Calculated properties

[r²SCAN with HSE06 band edges] AuGa2/AlN (000-1) (remark: this method failed its lab check): n-SBH = 2.60 eV, p-SBH = 3.01 eV